{"compound": "magnesium aluminate", "space_group": "Fd-3m", "system": "brittle cleavage parallel to the (100) crystallographic plane, spinel-type, cut at an interplanar gap of 0.90 Å giving O and Mg terminations on the two faces", "method": "r2SCAN", "remark": "not checked against measurements", "theoretical cohesive strength for rigid-block separation [GPa]": 33.1, "displacement jump at peak traction [Å]": 0.45}